Calculated properties

When a neutral vacancy on the Ti sublattice (site 3 of 3) in Be<sub>4</sub>HfSi<sub>4</sub>Ti<sub>3</sub> (space group P2/m, #10) (24-atom cell, from the pure elements) is calculated with PW91 (remark: doubtful: it includes the strain energy of another functional's geometry), the ΔE<sub>f</sub> is 3.51 eV.
When CdHfO<sub>3</sub> (space group Cm, #8) is calculated with DFT-PBE, the lattice parameter along the a axis is 13.88 Å, the unit-cell parameter b is 3.305 Å and the c-axis length is 5.621 Å.